Calculated properties

HISS predicts that TaVSn2 (I4mm) (at 3 GPa) has an atomic volume of 20.0 A^3/atom.

GGA-PBEsol gives Na2AuCuTe2 (#187) an atomic volume of 25.0 A^3/atom.

DFT-LDA gives Ta3Ru (#123) an atomic volume of 16.2 A^3/atom.

r2SCAN+rVV10 predicts that Hf2WS3Te3 (#156) has an atomic volume of 24.5 A^3/atom.

r²SCAN gives NbGa (#63) an atomic volume of 16.5 A^3/atom.

GGA-PBEsol predicts that Ca6AgAuGa4 (#139) has an atomic volume of 23.5 A^3/atom.

GGA-PBEsol predicts that LaW2Ge2C (#123) has an atomic volume of 16.6 A^3/atom.

mBEEF predicts that CaMgPd2O6 (Amm2) has an atomic volume of 10.7 A^3/atom.

GGA-PBEsol gives SrCaAlTaO6 (F-43m) an atomic volume of 11.5 A^3/atom.

r²SCAN predicts that GaAlNAs (#156) has an atomic volume of 16.2 A^3/atom.

GGA-PBEsol gives HfTa2N (#129) (under an applied pressure of 4 GPa) an atomic volume of 14.6 A^3/atom.

HSE predicts that Sc3Si (#194) has an atomic volume of 20.0 A^3/atom.

DFT-LDA predicts that LiSe (#2) has an atomic volume of 19.7 A^3/atom.

rev-vdW-DF2 predicts that Ni2CuAl (I4/mmm) (+1% biaxial strain in the (001) plane) has an atomic volume of 11.5 A^3/atom.

HSE gives CuGaSSe (#24) an atomic volume of 20.5 A^3/atom.

SevenNet-0 (machine-learned potential) gives V4CrMo3 (#69) (remark: doubtful: it relaxed to a cell whose proportions differ from the given one's by over 8%) an atomic volume of 14.2 A^3/atom.

DFT-LDA gives MgHfPtZn (#216) (+1.5% equibiaxial strain in (001)) an atomic volume of 16.2 A^3/atom.

HSE gives TaSi2CGe2 (#44) an atomic volume of 17.7 A^3/atom.

r2SCAN+SOC predicts that KCa2InBr6 (R3) has an atomic volume of 35.0 A^3/atom.

HISS gives Ge4SSeTe2 (R3m) (at 1.5 GPa) an atomic volume of 24.0 A^3/atom.

HSE gives CGe2Si5 (#121) an atomic volume of 17.6 A^3/atom.

GGA-PBEsol gives Al2Te3 (Cc) (at 2 GPa) an atomic volume of 29.2 A^3/atom.

r2SCAN+D3(BJ) predicts that TiMo3S6Te2 (P3m1) has an atomic volume of 19.9 A^3/atom.

r2SCAN+rVV10 predicts that Na2IrNi (#160) has an atomic volume of 18.4 A^3/atom.

HSE predicts that Ag3SbS2Te2 (#5) has an atomic volume of 28.6 A^3/atom.

HSEsol+SOC predicts that SrMgAu2Si2 (P-3m1) has an atomic volume of 19.6 A^3/atom.

HSE predicts that Sr2HfZrO6 (Pm) has an atomic volume of 18.6 A^3/atom.

HSE gives Rh2SbAsSe2 (#4) an atomic volume of 18.6 A^3/atom.

r²SCAN gives PdCuGa4 (#123) an atomic volume of 16.6 A^3/atom.

HISS gives TiWPtAl3 (#38) (uniaxial strain ε = -2% along [010]) an atomic volume of 14.8 A^3/atom.

PET-OMat-S (machine-learned potential) predicts that AgCd2InS4 (#121) (-3% equibiaxial strain in (001)) has an atomic volume of 25.2 A^3/atom.

PET-OMat-S+D3(BJ) (machine-learned potential) predicts that ordered In0.75Al0.25As (#160) (uniaxial strain ε = +0.8% along [11-20]) has an atomic volume of 27.1 A^3/atom.